CaLi2O2 [P-3m1, #164] / G₀W₀@r²SCAN, before the exciton / computed G₀W₀ quasiparticle gap (excitonic effects neglected): 7.72 eV
CaWO4 [I41/a] / G₀W₀@r²SCAN, before the exciton / computed G₀W₀ quasiparticle gap (excitonic effects neglected): 6.54 eV